{"formula": "TaMoSi2C4", "sg": "P3m1, No. 156", "xc": "PET-OMat-S (machine-learned potential)", "lowest Γ-point phonon frequency excluding acoustic modes (imaginary reported as negative) [cm-1]": 34.07}
{"formula": "Ca4PbSeI2", "sg": "P2/m, No. 10", "xc": "SevenNet-0 (machine-learned potential)", "remark": "doubtful: it relaxed to a cell whose proportions differ from the given one's by over 8%", "lowest Γ-point phonon frequency excluding acoustic modes (imaginary reported as negative) [cm-1]": 28.46}